{"formula": "AuLi2Sn2", "sg": "I41/amd", "case": "cell and coordinates from the r²SCAN meta-GGA", "xc": "LAK + Boltzmann transport with a constant relaxation time", "remark": "the same calculation in r2SCAN missed its lab check on Hall coefficients for a constant mean free path", "ordinary RH (B ∥ a, B → 0, 295 K) [×10⁻¹⁰ m³/C]": 3.33, "low-field ordinary Hall coefficient RH at 295 K for B ∥ c [×10⁻¹⁰ m³/C]": 2.28, "directional mean of the ordinary Hall coefficient for ωcτ ≪ 1 at 295 K (RH < 0 for electrons) [×10⁻¹⁰ m³/C]": 2.98}
{"formula": "Nb5Cu4Si4", "sg": "I4/m", "case": "r2SCAN structure", "xc": "r²SCAN + Boltzmann transport with a constant mean free path", "remark": "this method missed its lab check; the bands' parts of the mean Hall coefficient nearly cancel, so unequal scattering could change even its sign", "ordinary RH (B ∥ a, B → 0, 295 K) [×10⁻¹⁰ m³/C]": 1.61, "low-field ordinary Hall coefficient RH at 295 K for B ∥ c [×10⁻¹⁰ m³/C]": -6.69, "directional mean of the ordinary Hall coefficient for ωcτ ≪ 1 at 295 K (RH < 0 for electrons) [×10⁻¹⁰ m³/C]": -1.15}
{"formula": "LiSn", "sg": "P2/m", "case": "r2SCAN cell and atomic positions, with c > a > b", "xc": "LAK + Boltzmann transport with a constant relaxation time", "remark": "the same calculation in r2SCAN missed its lab check on Hall coefficients for a constant mean free path; so anisotropic that a polycrystal's value can lie far from the mean", "directional mean of the ordinary Hall coefficient for ωcτ ≪ 1 at 295 K (RH < 0 for electrons) [×10⁻¹⁰ m³/C]": 0.812}
{"formula": "RhSn2", "sg": "I4/mcm", "case": "cell and coordinates from the r²SCAN meta-GGA", "xc": "LAK + Boltzmann transport with a constant mean free path", "remark": "the same calculation in r2SCAN missed its lab check", "ordinary RH (B ∥ a, B → 0, 295 K) [×10⁻¹⁰ m³/C]": 1.95, "low-field ordinary Hall coefficient RH at 295 K for B ∥ c [×10⁻¹⁰ m³/C]": 0.184, "directional mean of the ordinary Hall coefficient for ωcτ ≪ 1 at 295 K (RH < 0 for electrons) [×10⁻¹⁰ m³/C]": 1.36}